Simulation summary

In3P2Sb [P3m1] was studied in PBEsol, where its softest optical mode frequency at q = 0 (negative if unstable) equals 31.39 cm^-1.